First-principles data

Formula; Case; Method; Remark; Result
gaseous CoCp(CO)(SMe2); name: carbonyl(cyclopentadienyl)(dimethyl sulfide)cobalt; ωB97M-V//ωB97X-D3(BJ); a ground state's spin is unsure; spin multiplicity of the ground state 1
gaseous Ni(CH3C(O)O)Cl; -; ωB97M-V//ωB97X-D3(BJ); -; ground-state spin multiplicity 3
gaseous Cu(nacnac)(OH2)⁺; cation of: aqua(N,N'-dimethyl-2,4-pentanediiminato)copper; ωB97M-V//ωB97X-D3(BJ); a structure keeps a stray imaginary mode; spin multiplicity of the ground state 2
gaseous Co(SiH3)(CO)3⁺; rearranged, cation of: tricarbonyl(silyl)cobalt; ωB97M-V//ωB97X-D3(BJ); -; spin multiplicity of the ground state 2